compound & symmetry & method & average volume per atom [Å³ per atom] \\
\hline
ZrTaSi2 & Immm & DFT (PBE) & 17 \\